First-principles data

monoclinic Ga₂O₃, pair made of gallium-site titanium and the oxygen self-interstitial, charge 0, spin 1/2, on the Ga site with 6 O at a mean 2.00 Å, about C1 symmetry, nucleus: O with 1 Ti at 1.93 Å, 1 O at 1.97 Å and 1 Ga at 2.01 Å, part of the defect and with the most spin; HSE06 hybrid DFT (remark: this charge is never the stable one); isotropic ¹⁷O hyperfine coupling a: -35.3 MHz; axial ¹⁷O hyperfine coupling b (A∥ = a + 2b): -103 MHz; quadrupole coupling eQVzz/h of ¹⁷O: -7.80 MHz; field-gradient asymmetry η: 0.51; net spin on the atom (in its Voronoi cell): 0.614 electrons; net s spin on the atom (in its PAW sphere): 0.009 electrons
CH₃CH(CH₃)NCHCH₃ on the Ni/Si-terminated NiSi(010) surface (b < a < c setting); detailed balance with unit sticking on r²SCAN+rVV10//rev-vdW-DF2 (remark: the same calculation in rev-vdW-DF2 missed its lab check on binding energies); log10 of the desorption rate constant in s⁻¹ (200 °C): -7.6; log10 of the desorption rate constant in s⁻¹ (300 °C): -3.0; log10 of the desorption rate constant in s⁻¹ (400 °C): 0.3
MgAl₂O₄ spinel (Fd-3m), oxygen-site phosphorus; HSE06 hybrid DFT (remark: a further charge may be stable; not checked against measurements); highest stable charge: 3 e; lowest stable charge: -1 e
fluorinated alpha-Al₂O₃(0001), 15.3 F/nm², reaction Al(NH2)3* → Al vacancy + Al(NH2)3(g) at a top Al atom (originally bonded to 3 O and 3 F), 1.37 nm² cell; r²SCAN+rVV10 (remark: not checked against measurements); desorption energy of the etch product: 5.07 eV
ordered Mg₀.₇₅Cd₀.₂₅Te (P-43m), cadmium-site platinum, an ordered alloy; DD-RSH-CAM; highest stable charge: 1 e; lowest stable charge: -2 e
stack of 3 H-MoTe₂ monolayers arranged as AbA BaB AbA, sites lettered from the bottom, anions in capitals; optB86b-vdW (remark: not checked against measurements; sensitive to the choice of valence shells); interlayer binding energy (per interface): 26.09 meV/Å²
c-BN, pair made of boron-site carbon and nitrogen-site oxygen, charge -1, spin 1/2, about Cs symmetry, nucleus: B with 4 N at 1.55 to 1.61 Å, 2.6 Å from the atom with the most spin, mean of 2 alike; HSE06 hybrid DFT (remark: in a test radical the isotropic part was over 25% off the all-electron value); principal ¹¹B hyperfine value (smallest in size): 17.1 MHz; principal ¹¹B hyperfine value (middle in size): 17.7 MHz; principal ¹¹B hyperfine value (largest in size): 24.0 MHz; core-polarization part of the isotropic ¹¹B hyperfine coupling: -1.60 MHz
TaN (P-6m2), Sn on Ta's site; r2SCAN meta-GGA; Bader charge of Sn: 1.13 e; magnetic moment of Sn: 0 μB; relaxation volume: 4.6 Å³; shortest Sn-N distance: 2.36 Å; shortest Sn-Ta distance: 2.91 Å
cubic Y₂O₃, pair made of oxygen-site nitrogen and hydrogen at an interstitial site, charge +1, spin 1/2, about C1 symmetry, nucleus: O with 4 Y at 2.17 to 2.35 Å, 4.6 Å from the atom with the most spin; r²SCAN on HSE06 geometries (remark: this charge is never the stable one); quadrupole coupling eQVzz/h of ¹⁷O: -0.80 MHz; net spin on the atom (in its Voronoi cell): 0.016 electrons
rutile (TiO₂), titanium-site platinum, net spin 0 μB at charge 0 and 1 μB at charge -1; r2SCAN meta-GGA (remark: depends on the cell's size; the host also self-traps holes; such energies were too low in their lab check); vertical emission energy if radiative (hole capture at charge -1): 1.51 eV
amorphous InGaZnO₄ slab bearing 6.9 OH per square nanometer of surface, band of the wag of CH2 bonded to C and Zn (mixed with the rock of CH3 bonded to C; one mode per cell) at the reacting site before the step O-H* + O-ZnEt* → (O)2Zn* + C2H6 (earlier: ZnEt2 binds at O-H and loses Et as C2H6), 1.2 nm² cell; rev-vdW-DF2 (remark: such values missed their lab check in r2SCAN+rVV10; one small patch, and a learned potential made the glass); harmonic wavenumber: 1156 cm-1
bare ruthenium (0001) substrate, band of the antisymmetric deformation of CH3 bonded to Ru and Si (the lower in wavenumber of 2 such; 2 modes per cell) at the reacting site after the step SiHMe3 → SiMe3* + H*, 1.0 nm² cell; rev-vdW-DF2 (remark: such values missed their lab check in r2SCAN+rVV10; the product may have lower forms); harmonic wavenumber (intensity-weighted mean): 1296 cm-1